DFT results

Calculations on rock-salt sodium iodide (-1.5% axial strain in the [111] direction) with r²SCAN yield a calculated minimum direct band gap of 4.404 eV. Experimentally, unstrained NaI (Fm-3m) has a band gap of 5.8 eV.

With HSE06@PBE, we obtain for ZrCl4 [P2/c] (at 8 GPa) a calculated minimum direct band gap of 4.487 eV.